Task: estimate the HSE06 on r2SCAN geometries result for an O atom (bonded to 1 In and 2 Ga at 1.83 to 2.14 Å) in reduced-density amorphous InGaZnO4 (ρ = 5.24 g cm⁻³) (no defects, quench #4) (remark: such values missed their lab check; a learned potential made the glass).
Answer: ¹⁷O quadrupolar coupling constant C_Q 3.93 MHz

Task: estimate the HSE06 result for interstitial N in α-quartz SiO2 [P3221] (net spin 1 μB at charge -2 and 0 μB at charge -3, in a metastable form at charge -3) (remark: one charge is never the lowest (negative U); an unsure charge correction; one vibration describes it poorly; such barriers missed their lab check, and real ones can be far lower).
Answer: classical activation energy for electron capture at charge -2, from the CC diagram 0.34 eV, electron capture barrier from Marcus theory (initial charge state -2) 0.14 eV and Marcus barrier for valence-band hole capture by the -3 charge state 2.39 eV